Calculated properties

Within r²SCAN, PdNiTi₂ [Pmm2] is found to have a formation energy of -0.41 eV/atom.
Within r2SCAN+rVV10, PdFe₂S₄ [P2₁/c] is found to have a formation energy of -0.42 eV/atom.
PtRh₄Co₃ [P4/mmm] was studied in r²SCAN, where its formation energy equals -0.01 eV/atom.
HfZn₂O₄ [Pbca] was studied in r²SCAN, where its formation energy equals -2.48 eV/atom.